First-principles data

Task: estimate the DFT (LDA) result for Na2KP (R3m) (remark: doubtful: it includes the strain energy of another functional's geometry).
Answer: ΔE_f -0.29 eV/atom

Task: estimate the MACE-MPA-0 (machine-learned potential) result for YbSb2O4I (P4/mmm).
Answer: volume 17.5 Å³/atom

Task: estimate the DFT (r2SCAN) result for FeKO3 (R-3).
Answer: effective mass of electrons 5.02 m_0

Task: estimate the SCAN+rVV10 result for Al8Ge (I4/mmm).
Answer: volume 16.3 Å³/atom